DFT results

## monoclinic Li₅MoO₅ (C2/m)
r²SCAN+U results
⟨V_Bader⟩(Li): 3.1 Å3
⟨V_Bader⟩(Mo): 9.2 Å3
⟨V_Bader⟩(O): 15.9 Å3